First-principles data

Compound  Symmetry  System  Method  Remark  Result
wurtzite GaN  P63mc  As on N's site next to Li on Ga's site, charge -1, spin 1/2, about C3v symmetry, nucleus: N with 3 Ga at 1.89 to 1.90 Å and 1 Li at 1.96 Å, 3.05 Å from the atom with the most spin, mean of 3 alike  DD-PBE0 on HSE06 geometries  -  isotropic ¹⁴N hfcc 13.4 MHz; nitrogen-14 anisotropic hyperfine parameter (A∥ − a)/2 4.58 MHz; C_Q(¹⁴N) -1.81 MHz; spin density integrated over the atom's Voronoi cell 0.090 electrons
wurtzite AlN  P63mc  C on N's site next to Li on Al's site, charge -2, spin 1/2, about C3v symmetry, nucleus: N with 4 Al at 1.87 to 1.94 Å, 2.95 Å from the atom with the most spin, mean of 3 alike  r2SCAN on HSE06 geometries  in a test radical the isotropic part was over 25% off the all-electron value  isotropic ¹⁴N hfcc 9.01 MHz; nitrogen-14 anisotropic hyperfine parameter (A∥ − a)/2 1.97 MHz
h-BN  P63/mmc  Al on B's site next to N on B's site, at the measured lattice, charge +1, spin 1/2, about C1 symmetry, nucleus: N with 3 N at 1.34 to 1.40 Å, part of the defect and with the most spin  HSE06  -  isotropic ¹⁴N hfcc 43.8 MHz; nitrogen-14 anisotropic hyperfine parameter (A∥ − a)/2 31.7 MHz; C_Q(¹⁴N) -5.59 MHz; asymmetry of the EFG tensor 0.13; spin density integrated over the atom's Voronoi cell 0.460 electrons; site-projected net spin of s character (PAW sphere) 0.021 electrons
β-silicon nitride  P6_3/m  interstitial Ir, charge 0, spin 1/2, about C1 symmetry, nucleus: N with 3 Si at 1.74 to 1.79 Å and 1 Ir at 2.43 Å, 2.43 Å from the atom with the most spin  DD-PBE0 on HSE06 geometries  -  isotropic ¹⁴N hfcc 29.0 MHz; nitrogen-14 anisotropic hyperfine parameter (A∥ − a)/2 6.62 MHz; C_Q(¹⁴N) -1.38 MHz; spin density integrated over the atom's Voronoi cell 0.123 electrons